| Crystal | Space group | Case | Method | Remark | Result |
|---|---|---|---|---|---|
| Cu₂HfSe₃ | C2/m, no. 12 | electrons as charge carriers | r2SCAN+SOC | The undoped crystal's own electrons and holes change the coefficient by 10 μV/K or more up to 10¹⁸ per cm³ at 600 K and up to 10¹⁹ at 900 K, and the second set's often at heavier doping and lower temperature too. Those values hang on the gap, and on giving electrons and holes the same relaxation time. r2SCAN usually makes a gap too narrow. HSE06 gives these bands a gap of 1.21 eV | S at carrier concentration 1e+18 cm⁻³ and T = 300 K -508 uV/K; S at carrier concentration 1e+19 cm⁻³ and T = 300 K -313 uV/K; S at carrier concentration 1e+20 cm⁻³ and T = 300 K -139 uV/K; S at carrier concentration 1e+21 cm⁻³ and T = 300 K -17 uV/K |
| Zn₄BeS₅ | I4̄m2, no. 119 | p-type carriers | HSE06+SOC | - | S at carrier concentration 1e+18 cm⁻³ and T = 300 K 528 uV/K; S at carrier concentration 1e+19 cm⁻³ and T = 300 K 334 uV/K; S at carrier concentration 1e+20 cm⁻³ and T = 300 K 162 uV/K; S at carrier concentration 1e+21 cm⁻³ and T = 300 K 44 uV/K |
| Sb2TeS2 | R3m | holes | r2SCAN+SOC | The undoped crystal's own electrons and holes change the coefficient by 10 μV/K or more up to 10¹⁸ per cm³ at 600 K and up to 10¹⁹ at 900 K, and the second set's often at heavier doping and lower temperature too. Those values hang on the gap, and on giving electrons and holes the same relaxation time. r2SCAN usually makes a gap too narrow. HSE06 gives these bands a gap of 0.70 eV | S at carrier concentration 1e+18 cm⁻³ and T = 300 K 501 uV/K; S at carrier concentration 1e+19 cm⁻³ and T = 300 K 311 uV/K; S at carrier concentration 1e+20 cm⁻³ and T = 300 K 170 uV/K; S at carrier concentration 1e+21 cm⁻³ and T = 300 K 64 uV/K |
| In₂S₅ | Cc, no. 9 | electrons as charge carriers | HSE06+SOC | - | S at carrier concentration 1e+18 cm⁻³ and T = 300 K -353 uV/K; S at carrier concentration 1e+19 cm⁻³ and T = 300 K -168 uV/K; S at carrier concentration 1e+20 cm⁻³ and T = 300 K -49 uV/K |